Calculated properties

Q: What does r²SCAN give for ordered Hg0.5Mg0.5Se (P3m1)?
A: The lowest optical phonon frequency at Γ (imaginary shown as negative) is 18.98 cm-1.

Task: estimate the evGW@r²SCAN result for AlInPSb (Pmm2) (with the lattice vectors of InGaPSb).
Answer: calculated E_g (direct) 1.093 eV